DFT results

When monoclinic SnAg (No. 11) is calculated with r²SCAN, the average Ag-site bond length (8 nearest neighbors) is 2.949 Å.
We ran r²SCAN on Cs2Ag2Cd2Te3Se (C2) and found that its average Ag-site bond length (8 nearest neighbors) is 3.054 Å.